Formula  Space group  System  Functional  Result
KLiO  P4/nmm  -  r2SCAN+U  ⁷Li quadrupolar coupling constant 0.888 MHz
thallium(III) chloride (TlCl3)  I4/mmm, tetragonal  -  r2SCAN+rVV10  theoretical E_g (direct) 2.41 eV
Zr2SnSb3  P-4m2  -  PBEsol  V/N 23.4 A^3/atom
CeThN2Te  I4mm  temperature: 300  Boltzmann equation in PET-OMat, on a structure that the potential relaxed and DFT didn't  fractional contribution of the wave-like channel to κ_ph at T = 300 K from the BTE using a machine-learning potential (MLP) 1 %; relative weight of the four-phonon channel in the scattering of phonons that carry heat, from MLIP-based Boltzmann transport at 300 K 9 %; mean free path above which phonons carry half of the heat at 300 K (Boltzmann transport, machine-learned potential) 25.4 nm
Sr4C13P2  P-3, trigonal  -  r2SCAN+rVV10  transparency bandwidth above the lowest plasmon energy 0.00 eV; bandwidth of hyperbolic dispersion 1.26 eV; chroma √(a*² + b*²) 18; CIE 1976 lightness (L*) 42; a* 5; b* -17
Fe2RuIr  I4/mmm  -  r2SCAN, from the Fermi surface  average Drude plasma frequency 4.15 eV
Ac2MgHfO6  P21/c, monoclinic  -  PBEsol  ΔH_f -3.38 eV per atom
Na3Ga3S4  C2/m, monoclinic  -  r2SCAN  ΔH_f -0.96 eV per atom